{"compound": "tetragonal As2 Ba2 Ca2 O1", "space_group": "I4/mmm", "method": "hybrid DFT (HSE06)", "calculated energy band gap [eV]": 1.17}
{"compound": "tetragonal Cu3 Ge1 O4", "space_group": "I-42m", "method": "hybrid DFT (HSE06)", "remark": "doubtful", "calculated energy band gap [eV]": 0.48}